Within optB88-vdW on rev-vdW-DF2 geometries, an ordered monolayer of the phosphonic acid C12H27O3P (R-PO(OH)2 → RPO3* + H2, R = dodecyl) on bare (100)-oriented TiN surface (remark: this kind of calculation missed its lab check) is found to have a packing density with the lowest energy per molecule among 3.2, 3.74 and 4.48 of 3.20 molecules/nm².

An ordered monolayer of the phosphonic acid C2H7O3P (R-PO(OH)2 → RPO3H* + ½ H2, R = ethyl) on clean Cu(111) single-crystal surface was studied in optB88-vdW on rev-vdW-DF2 geometries (remark: this kind of calculation missed its lab check), where its packing density with the lowest energy per molecule among 3.64, 4.55 and 5.21 equals 4.55 molecules/nm².

An ordered monolayer of the phosphonic acid C11H26NO3P (R-PO(OH)2 → RPO3H* + H*, R = 11-aminoundecyl, H* on a surface anion) on bare (111)-oriented Cu2O surface was studied in BEEF-vdW on rev-vdW-DF2 geometries (remark: this kind of calculation missed its lab check; a non-stoichiometric surface may be more stable; at one density or more, not every molecule is bonded to the surface; at one density or more, protons moved, so the layer isn't quite the equation's product; at one density or more, includes a rearrangement of the surface), where its surface coverage giving the lowest energy per molecule, out of 3.23 and 4.84 equals 3.23 molecules/nm².

Within r2SCAN+rVV10 on rev-vdW-DF2 geometries, an ordered monolayer of the phosphonic acid C18H39O3P (R-PO(OH)2 → RPO3H* + H*, R = octadecyl, H* on a surface anion) on bare anatase TiO2(101) slab (remark: this kind of calculation missed its lab check; at one density or more, protons moved, so the layer isn't quite the equation's product) is found to have a packing density with the lowest energy per molecule among 2.58, 3.45 and 5.17 of 2.58 molecules/nm².